DFT results

Formula  Space group  System  Method  Remark  Result
matlockite-type BaFI  P4/nmm  -  r²SCAN  -  theoretical electronic band gap 4.5 eV
rhombohedral InGa2Se2 (indium gallium selenide)  R3m, #160  -  SG4  -  ΔH_f -0.3 eV atom⁻¹
Sc3VO4Br4  Fmm2  at 6 GPa  rev-vdW-DF2+U  -  theoretical electronic band gap 2.3 eV
Ba4FeCuO6  C2/m  -  GGA-PBEsol  -  ΔH_f -2.2 eV atom⁻¹
tetragonal AsCs2Mg4Na2Sb3  I4mm, #107  -  PET-MAD-S 1.6 (machine-learned potential)  -  average volume per atom 33 Å3/atom
RbCsAg3AuSb2  Cm  -  GGA-PBEsol  -  bulk modulus B_0 26 GPa
trigonal Ag2CaSeTe  P3m1, #156  -  DFT-LDA  doubtful: it includes the strain energy of another functional's geometry  ΔH_f -0.7 eV atom⁻¹
tetragonal Rb3CdH5 (rubidium cadmium hydride)  I4/mcm, #140  -  MACE-MPA-0 (machine-learned potential)  -  lowest q = 0 optical phonon frequency ν_opt (minus sign if imaginary) 40.32 1/cm
NaPbIrH6  F-43m  -  LC-ωPBE  -  average volume per atom 11 Å3/atom
cubic ordered Sn0.75Ge0.25  Fm-3m, #225  -  r2SCAN+rVV10  -  average volume per atom 24 Å3/atom
hexagonal K2AgAuTe2 (potassium silver gold telluride)  P-6m2, #187  -  optB88-vdW  -  density of states within about 0.2 eV of the Fermi energy 0.036 states/eV per atom
rhombohedral NaSc2BiO6 (sodium scandium bismuth oxide)  R3, #146  -  r²SCAN  doubtful  harmonic average of the effective mass of holes over crystal directions 4.949 m0